First-principles data

SrZnNF(100) slab (space group P4/nmm, no. 129), t_film = 7.3 Å | DFT (PBEsol) | IP 4.64 eV